{"formula": "AgCa₄Mg", "sg": "P4/mmm", "case": "Ag-site Au, 1 out of 4", "xc": "PBEsol", "density of electronic states g(E) within roughly 0.4 eV on either side of the Fermi level [states/eV per atom]": 0.894}
{"formula": "HfNbTe₄", "sg": "P-3m1", "case": "Nb-site Bi, 1 out of 4", "xc": "rMS-RPBEl", "density of electronic states g(E) within roughly 0.4 eV on either side of the Fermi level [states/eV per atom]": 0.416}
{"formula": "AuPdTi₆", "sg": "Pm-3", "xc": "optB88-vdW", "density of electronic states g(E) within roughly 0.4 eV on either side of the Fermi level [states/eV per atom]": 1.250}
{"formula": "ScNbC2", "sg": "P63/mmc", "case": "La substituting for Sc, 1 in 8", "xc": "r2SCAN", "density of electronic states g(E) within roughly 0.4 eV on either side of the Fermi level [states/eV per atom]": 0.278}
{"formula": "AuCu₄Si", "sg": "C2/m", "case": "neutral Si vacancy, 24-atom simulation cell", "xc": "HSE06", "remark": "doubtful", "density of electronic states g(E) within roughly 0.4 eV on either side of the Fermi level [states/eV per atom]": 0.223}
{"formula": "Hf₃N₄Ta", "sg": "Pmm2", "xc": "MS-B86bl", "density of electronic states g(E) within roughly 0.4 eV on either side of the Fermi level [states/eV per atom]": 0.309}
{"formula": "Au₂RhY", "sg": "P4/mmm", "case": "neutral interstitial B, 32-atom simulation cell", "xc": "r2SCAN", "remark": "doubtful", "density of electronic states g(E) within roughly 0.4 eV on either side of the Fermi level [states/eV per atom]": 0.332}
{"formula": "Ag₁₂InSn₃", "sg": "P4/mmm", "case": "neutral Ag vacancy (site 2 of 5), 32-atom simulation cell", "xc": "r2SCAN", "density of electronic states g(E) within roughly 0.4 eV on either side of the Fermi level [states/eV per atom]": 0.331}
{"formula": "Ga₄In₇Sr₃", "sg": "P-1", "xc": "PBEsol", "density of electronic states g(E) within roughly 0.4 eV on either side of the Fermi level [states/eV per atom]": 0.361}
{"formula": "RuRh5Al6", "sg": "Immm", "case": "Ge substituting for Al (next to 6 Rh and 2 Ru), 1 in 12", "xc": "r2SCAN+SOC", "remark": "doubtful", "density of electronic states g(E) within roughly 0.4 eV on either side of the Fermi level [states/eV per atom]": 0.248}
{"formula": "GePdSe₄", "sg": "P-1", "case": "Ge-site Sb, 1 out of 6", "xc": "HSE06+D3(BJ)", "density of electronic states g(E) within roughly 0.4 eV on either side of the Fermi level [states/eV per atom]": 0.209}
{"formula": "AlNi₅Pt₆", "sg": "C2/m", "xc": "HSE12", "density of electronic states g(E) within roughly 0.4 eV on either side of the Fermi level [states/eV per atom]": 0.232, "spin polarisation in the vicinity of the Fermi level [%]": -18.45, "maximum site-projected spin moment [Bohr magnetons]": 1.448}
{"formula": "Hf2AgZn2", "sg": "P4/mbm", "case": "neutral Ag vacancy, 30-atom cell", "xc": "HSE06", "density of electronic states g(E) within roughly 0.4 eV on either side of the Fermi level [states/eV per atom]": 0.461}
{"formula": "C14 Co₂Ta", "sg": "P6₃/mmc", "xc": "HSE06", "remark": "doubtful: the cells may be in different spin or electronic states, so their differences needn't come from the stated change", "density of electronic states g(E) within roughly 0.4 eV on either side of the Fermi level [states/eV per atom]": 0.435, "spin polarisation in the vicinity of the Fermi level [%]": 8.66}
{"formula": "Zr7C3N4", "sg": "C2/m", "xc": "HISS", "density of electronic states g(E) within roughly 0.4 eV on either side of the Fermi level [states/eV per atom]": 0.204}
{"formula": "AuCTi₃", "sg": "Pm-3m", "case": "neutral Au interstitial, 40-atom simulation cell", "xc": "r2SCAN+SOC", "density of electronic states g(E) within roughly 0.4 eV on either side of the Fermi level [states/eV per atom]": 0.685}
{"formula": "CrCo", "sg": "Pmma", "xc": "EV93", "density of electronic states g(E) within roughly 0.4 eV on either side of the Fermi level [states/eV per atom]": 1.153}
{"formula": "La3Cu4P4O2", "sg": "I4/mmm", "case": "neutral P-on-Cu antisite, 26-atom cell", "xc": "N12", "density of electronic states g(E) within roughly 0.4 eV on either side of the Fermi level [states/eV per atom]": 0.205}
{"formula": "S₇SeSn₃Ta", "sg": "P3m1", "case": "Ta-site Nb, 1 out of 4", "xc": "r2SCAN", "density of electronic states g(E) within roughly 0.4 eV on either side of the Fermi level [states/eV per atom]": 0.184}
{"formula": "CSiZr₃", "sg": "Cmcm", "case": "Si-site As, with 25% arsenic", "xc": "PBEsol", "density of electronic states g(E) within roughly 0.4 eV on either side of the Fermi level [states/eV per atom]": 0.592}
{"formula": "Ir₂Mg₂Si", "sg": "P4/mbm", "case": "neutral Si vacancy, 40-atom simulation cell", "xc": "revTPSS", "density of electronic states g(E) within roughly 0.4 eV on either side of the Fermi level [states/eV per atom]": 0.318}
{"formula": "AuCu₂GaTe₄", "sg": "I-42m", "case": "Ga-site Zn, 1 out of 4", "xc": "r2SCAN", "density of electronic states g(E) within roughly 0.4 eV on either side of the Fermi level [states/eV per atom]": 0.547}
{"formula": "Ni₃P₄RuY₂", "sg": "P-4m2", "case": "P-site Sb (site 2 of 3), 1 out of 16", "xc": "vdW-DF-cx", "density of electronic states g(E) within roughly 0.4 eV on either side of the Fermi level [states/eV per atom]": 0.461}
{"formula": "AuAg2S2", "sg": "I4/mmm", "xc": "HSE06+D3(BJ)", "density of electronic states g(E) within roughly 0.4 eV on either side of the Fermi level [states/eV per atom]": 0.184}